DFT results

Cu2O(100) with 5.6 bridging OH per nm² (a model of copper's native oxide), carrying the product of Mo(CO)6 → Mo(CO)5* + CO, reaction Mo(CO)5* + H2 → Mo(CO)5(H2) (which leaves the surface), 1.43 nm² cell by r²SCAN+rVV10 => d_Mo-H (new bond, product state) 1.97 angstrom
methylated amorphous SiO2 (a model of SiOCH), with 2.8 Si-CH3 and 1.4 OH per nm², carrying the product of O-H* + Mo(NtBu)2(NMe2)2 → O-Mo(NtBu)2(NMe2)* + HNMe2, reaction Mo(NtBu)2(NMe2)* + H2 → MoH(NtBu)2* + HNMe2, simulation cell cross-section 1.45 nm² by r²SCAN+rVV10 (remark: one patch of a glass that a learned potential made; the reference surface relaxed to a lower form; the slab may have a lower form) => d_Mo-H (new bond, product state) 1.70 angstrom
amorphous Ta2O5 with 4.7 OH per square nanometre, following O-H* + MoF6 → O-MoF5* + HF, reaction MoF5* + H2 → MoHF4* + HF, simulation cell cross-section 1.27 nm² by r²SCAN+rVV10 (remark: one patch of a glass that a learned potential made; the precursor's own reaction is doubtful; the slab has a lower form) => d_Mo-H (new bond, product state) 1.66 angstrom
amorphous HfO2 with 6.7 OH per nm², carrying the product of MoCl5 → MoCl4* + Cl*, reaction MoCl4* + H2 → MoHCl3* + HCl, 1.19 nm² cell by r²SCAN+rVV10 (remark: one patch of a glass that a learned potential made) => d_Mo-H (new bond, product state) 1.69 angstrom